WTi (space group Fd3̄m) by HSE03 → density of states within about 0.2 eV of the Fermi level 1.162 states/eV per atom
LiAlS2 (space group P63/mmc) by PBE0 → theoretical smallest direct gap 4.038 eV
Rb₃ClI₂ (space group P3̄m1) by AM05 → hole mass (harmonic mean over directions) 1.515 m_e
Ga₂Te₅ (space group I4/m) by HSE12 → lowest optical phonon at the zone centre (negative if imaginary) 65.92 cm⁻¹